Simulation summary

paramontroseite VO2 in Pnma, Na substituting for V, 1 in 8 | DFT (r2SCAN) | energy of substitution: 2.53 eV
Cu7Al in Fm-3m, Zn substituting for Al, 1 in 4 | PET-OMAD-S (machine-learned potential) | energy of substitution: 0.41 eV
CuAl2-type Sn2Fe, Ti_Fe, substituted fraction x = 1/8 | PET-OMat-S (machine-learned potential) (remark: not the ground state) | energy of substitution: -0.60 eV
orthorhombic BiAlPt2Zr2 in Fdd2, Au_Pt, substituted fraction x = 1/8 | DFT (PBEsol) | energy of substitution: 1.92 eV
V2PtTe6, Cl_Te (next to 1 Pt and 2 V) in a sheet, substituted fraction x = 1/18 | DFT (PBEsol) | energy of substitution: -0.76 eV
monoclinic CrV2Ti3C6 in C2/m, Hf_Ti (site 1 of 2), substituted fraction x = 1/6 | DFT (r2SCAN) (remark: doubtful: it includes the strain energy of another functional's geometry) | energy of substitution: -0.26 eV
rhombohedral CaGe2P2 in R-3m, Sn_Ge, substituted fraction x = 1/14 | r²SCAN+rVV10 | energy of substitution: -0.16 eV
monoclinic Zn5Ag2Au5 in C2/m, Co_Au (next to 4 Ag, 2 Au and 6 Zn), substituted fraction x = 1/15 | PET-OMat-S (machine-learned potential) | energy of substitution: 0.99 eV
tetragonal Cd2RbCsSb2 in P4mm, In_Cd, substituted fraction x = 1/8 | vdW-DF2 (remark: doubtful: it includes the strain energy of another functional's geometry) | energy of substitution: -0.01 eV
Zr2SnPtSe8 in P3m1, As substituting for Se (site 3 of 8), 1 in 32 | r²SCAN+D3(BJ) | energy of substitution: 2.05 eV
L12 CrPt3 in Pm-3m, Al substituting for Cr, 1 in 8 | PET-OMat-S (machine-learned potential) | energy of substitution: -1.60 eV
tetragonal ZnRh2Ta in I4/mmm, Cu_Rh, substituted fraction x = 1/16 | r²SCAN+SOC | energy of substitution: 1.71 eV
monoclinic Cu2GeSSe2 in Cm, N_S, substituted fraction x = 1/6 | PET-OMAD-S (machine-learned potential) | energy of substitution: 1.07 eV
CaNbIr2Al in I-4m2, Ge substituting for Al, 1 in 5 | PET-MAD-S 1.6 (machine-learned potential) | energy of substitution: 0.43 eV
tetragonal GaHg2AgTe4 in I-42m, Cu_Hg, substituted fraction x = 1/8 | DFT (PBEsol) | energy of substitution: 0.39 eV
monoclinic Zn2RuLa4 in C2/m, Co_Ru, substituted fraction x = 1/4 | DFT (r2SCAN) | energy of substitution: 1.07 eV
La2PoH4 in R-3m, I substituting for Po, 1 in 4 | DFT (r2SCAN) | energy of substitution: 0.17 eV
monoclinic SnSi3CGe3 in Pm, Bi_Ge (site 3 of 6), substituted fraction x = 1/12 | DFT (PBEsol) | energy of substitution: 1.37 eV
monoclinic SnPb4STe4 in Cm, Bi_Te (site 4 of 4), substituted fraction x = 1/12 | DFT (LDA) | energy of substitution: 1.21 eV
Zr3Ge2 in P4/mbm, Hf substituting for Zr (4-fold site), 1 in 18 | OFR2 (remark: doubtful: it includes the strain energy of another functional's geometry) | energy of substitution: 0.16 eV
monoclinic Ga5InSe2S4 in Cm, Te_Se (site 2 of 2), substituted fraction x = 1/6 | rev-vdW-DF2 (remark: doubtful: it includes the strain energy of another functional's geometry) | energy of substitution: 0.65 eV
L12 SnPd3 in Pm-3m, Ru_Sn, substituted fraction x = 1/8 | optB88-vdW (remark: doubtful: it includes the strain energy of another functional's geometry) | energy of substitution: 3.22 eV
monoclinic Mo5Si3 in C2/c, Au_Mo (6-fold site), substituted fraction x = 1/20 | vdW-DF2 (remark: doubtful: it includes the strain energy of another functional's geometry) | energy of substitution: 2.55 eV
trigonal NbTa4Ti3C4 in P3m1, Hf_Nb, substituted fraction x = 1/4 | MACE-MPA-0 (machine-learned potential) | energy of substitution: -0.20 eV
Ti7Bi in I4/mmm, Sc substituting for Ti (next to 4 Bi and 8 Ti), 1 in 28 | SevenNet-0 (machine-learned potential) | energy of substitution: -0.23 eV
tetragonal Zn4NiRh3 in P4/mmm, Ir_Rh (8-fold site), substituted fraction x = 1/12 | hybrid DFT (HSE06) (remark: doubtful: it includes the strain energy of another functional's geometry) | energy of substitution: 0.63 eV
MgGdAg in P31m, Y substituting for Gd, 1 in 9 | DFT (PBEsol) (remark: not the ground state) | energy of substitution: -0.07 eV
trigonal Al6P5Sb in P3m1, S_P (site 5 of 5), substituted fraction x = 1/15 | WC (remark: doubtful: it includes the strain energy of another functional's geometry) | energy of substitution: 0.15 eV
rhombohedral InCdSbTe in R3m, Bi_Sb, substituted fraction x = 1/7 | r²SCAN+D3(BJ)-ATM+SOC (remark: doubtful: it includes the strain energy of another functional's geometry) | energy of substitution: 0.43 eV
tetragonal Pt2RhFe5 in I4/mmm, Ni_Rh, substituted fraction x = 1/4 | MACE-MPA-0 (machine-learned potential) | energy of substitution: 0.05 eV
tetragonal Mg8Ca in I4/mmm, Zn_Mg (next to 1 Ca and 11 Mg), substituted fraction x = 1/24 | DFT (r2SCAN) | energy of substitution: 0.01 eV
β-Y2Si2O7 in C2/m, Ag_Y, substituted fraction x = 1/6 | r²SCAN-L (remark: doubtful: it includes the strain energy of another functional's geometry) | energy of substitution: 10.92 eV